intermetallic V2Ir5Pt in Amm2, #38 was studied in r2SCAN, where its unscreened plasma frequency equals 4.18 eV, its root-mean-square Fermi velocity equals 4.22 ×10⁵ m/s, its ρλ equals 13.5 ×10⁻¹⁶ Ω m², its lowest plasma frequency ωp equals 4.09 eV, its largest intraband plasma frequency equals 4.36 eV and its ρλ product along the best axis equals 12.2 ×10⁻¹⁶ Ω m².
Within r2SCAN, La2MgPd3Sb4 in P-4m2 is found to have an unscreened plasma frequency of 3.10 eV, a root-mean-square Fermi velocity of 5.46 ×10⁵ m/s, a ρλ of 33.0 ×10⁻¹⁶ Ω m², a lowest plasma frequency ωp of 1.01 eV, a largest intraband plasma frequency of 3.73 eV and a ρλ product along the best axis of 23.1 ×10⁻¹⁶ Ω m².
Hf3PdAl3Ge2 (hafnium palladium aluminum germanide) in P-62m, #189 was studied in r2SCAN, where its unscreened plasma frequency equals 2.86 eV, its root-mean-square Fermi velocity equals 3.36 ×10⁵ m/s, its ρλ equals 23.7 ×10⁻¹⁶ Ω m², its lowest plasma frequency ωp equals 2.16 eV, its largest intraband plasma frequency equals 3.15 eV and its ρλ product along the best axis equals 20.0 ×10⁻¹⁶ Ω m².
Within r2SCAN+U, Ba2MgFe2B2P4O18 in P1 is found to have a separation of the two highest valence bands in the VBM spin channel of 1.84 eV and a magnitude of the VBM offset between spin channels of 0.49 eV.